| compound | system | method | remark | shortest bond length Cu-Cu [Å] | longest bond length Cu-Cu [Å] | bond length Cu-O (to the adsorbate) [Å] |
|---|---|---|---|---|---|---|
| bare Cu(100) surface | surface Cu atom (bonded to 8 Cu, and to O of the adsorbate; 0.1 Å above the adsorbate-free surface's top heavy atom) beside the adsorbed product of the step CoCp(CO)2 → Co(C5H5)(CO)* + CO*, at a coverage of 0.99/nm² | r2SCAN+rVV10 | the product may have lower forms | 2.48 | 2.61 | 2.34 |